compound; symmetry; system; functional; result; expt.
TiSI; Pmmn; -; r²SCAN+rVV10; "density 4.58 g/cm³; cohesive energy 4.47 eV/atom; states at Fermi level 0.38 per eV per atom"; -
Th2SbN2; I4/mmm; -; r²SCAN+rVV10; "density 9.07 g/cm³; energy above competing phases -28 meV/atom; cohesive energy 6.79 eV/atom; states at Fermi level 0.18 per eV per atom"; density = 9.17 g/cm³ ((Na0.25Bi0.75)2O2Cl type, X-ray density)
AuHgI3; I-42d; ISPIN = 1; r²SCAN+rVV10; "density 6.77 g/cm³; cohesive energy 1.96 eV/atom"; -
Hf7Ge3O20; Pban; -; r²SCAN; "density 9.23 g/cm³; energy above competing phases 18 meV/atom; cohesive energy 6.97 eV/atom"; -